DFT results

Q: What does r2SCAN-L give for RuHfGe [Pnma, #62] (remark: doubtful: it includes the strain energy of another functional's geometry)?
A: The formation energy from the elements is -0.67 eV/atom.

Q: What does HSE06 give for VNi<sub>2</sub>AgS<sub>4</sub> [P-42m, #111] (remark: doubtful: it includes the strain energy of another functional's geometry)?
A: The formation energy from the elements is -0.70 eV/atom.

Task: estimate the LDA result for Ni2Se3 [R-3m] (remark: doubtful: it includes the strain energy of another functional's geometry).
Answer: formation energy from the elements -0.20 eV/atom

Q: What does MACE-MPA-0 (machine-learned potential) give for AgPt<sub>2</sub>S<sub>4</sub> [P2/m, #10]?
A: The formation energy from the elements is -0.29 eV/atom.

Q: What does LDA give for AgPtK<sub>5</sub>O<sub>2</sub> [P4/mmm, #123] (remark: doubtful: it includes the strain energy of another functional's geometry)?
A: The formation energy from the elements is -0.74 eV/atom.

Task: estimate the PBEsol result for HfFeIr2Co2Al2 [P-4m2].
Answer: formation energy from the elements -0.58 eV/atom

Q: What does r2SCAN give for Hf<sub>4</sub>Ba<sub>5</sub>O<sub>13</sub> [I4/mmm, #139]?
A: The formation energy from the elements is -3.68 eV/atom.

Q: What does MS1 give for GaY<sub>3</sub>O<sub>6</sub> [R3, #146] (remark: doubtful: it includes the strain energy of another functional's geometry)?
A: The formation energy from the elements is -3.21 eV/atom.

Q: What does PBEsol give for CoNi3Ag4 [R3m]?
A: The formation energy from the elements is 0.29 eV/atom.

Task: estimate the PBEsol result for AlNi<sub>12</sub>P<sub>3</sub> [P4/mmm, #123].
Answer: formation energy from the elements -0.39 eV/atom

Q: What does SevenNet-l3i5 (machine-learned potential) give for Sc<sub>2</sub>Bi<sub>2</sub>BaS<sub>7</sub> [R32, #155]?
A: The formation energy from the elements is -1.11 eV/atom.

Task: estimate the BEEF-vdW result for PtAuAg2 [R-3m] (remark: doubtful: it includes the strain energy of another functional's geometry).
Answer: formation energy from the elements -0.02 eV/atom